{"compound": "rhombohedral BaRh2Si", "space_group": "R-3m, rhombohedral", "method": "PBEsol+DMFT", "largest lasting moment of a d shell in the paramagnet [μB]": 0.022, "largest instantaneous moment of a d shell [μB]": 1.081, "mass enhancement of the quasiparticles": 1.073}
{"compound": "orthorhombic MoCo3", "space_group": "Pmmn, orthorhombic", "method": "DFT-r2SCAN", "density of states within about 0.2 eV of the Fermi level [states/eV per atom]": 0.643, "spin polarisation near the Fermi level [%]": -9.68, "largest spin moment on one atom [μB]": 1.328}